Simulation summary

We ran HSE06 hybrid DFT on Eu<sub>5</sub>(BO<sub>3</sub>)<sub>3</sub>F (No. 62) and found that its calculated smallest direct band-gap energy E<sub>g</sub>,dir is 2.25 eV. When LiMgWF6 (P-31c) is calculated with HSE06 hybrid DFT, the calculated smallest direct band-gap energy E<sub>g</sub>,dir is 3.89 eV. When SnSbO<sub>4</sub> (No. 65) is calculated with r2SCAN meta-GGA, the calculated smallest direct band-gap energy E<sub>g</sub>,dir is 1.47 eV and the calculated E<sub>g</sub> (with SOC) is 0.61 eV. We ran HSE06 hybrid DFT on RbAgNpTe<sub>3</sub> (No. 63) and found that its calculated smallest direct band-gap energy E<sub>g</sub>,dir is 1.42 eV. We ran HSE06 hybrid DFT on Cs<sub>3</sub>P<sub>2</sub> (No. 15) and found that its calculated smallest direct band-gap energy E<sub>g</sub>,dir is 0.32 eV. When CaFeSn(PO<sub>4</sub>)<sub>3</sub> (No. 161) is calculated with HSE06 hybrid DFT, the calculated smallest direct band-gap energy E<sub>g</sub>,dir is 4.07 eV and the calculated E<sub>g</sub> (with SOC) is 4.07 eV. We ran HSE06 hybrid DFT on Cs<sub>3</sub>Ho<sub>3</sub>NpS<sub>8</sub> (No. 166) (remark: 4f levels left out) and found that its calculated smallest direct band-gap energy E<sub>g</sub>,dir is 2.85 eV. When InGaCrF<sub>6</sub> (No. 5) is calculated with HSE06 hybrid DFT, the calculated smallest direct band-gap energy E<sub>g</sub>,dir is 3.73 eV. When ruthenium tetracarbonyl (RuC<sub>4</sub>O<sub>4</sub>) (No. 72) is calculated with HSE06 hybrid DFT, the calculated smallest direct band-gap energy E<sub>g</sub>,dir is 3.14 eV and the calculated E<sub>g</sub> (with SOC) is 3.11 eV. When Ag2GeSiSe4 (Pmn21) is calculated with HSE06 hybrid DFT, the calculated smallest direct band-gap energy E<sub>g</sub>,dir is 2.21 eV and the calculated E<sub>g</sub> (with SOC) is 1.90 eV. We ran HSE06 hybrid DFT on KAg<sub>2</sub>NbSe<sub>4</sub> (No. 40) and found that its calculated smallest direct band-gap energy E<sub>g</sub>,dir is 2.16 eV and its calculated E<sub>g</sub> (with SOC) is 2.13 eV. When CaGaSb (No. 62) is calculated with r2SCAN+rVV10, the calculated smallest direct band-gap energy E<sub>g</sub>,dir is 0.63 eV and the calculated E<sub>g</sub> (with SOC) is 0.30 eV.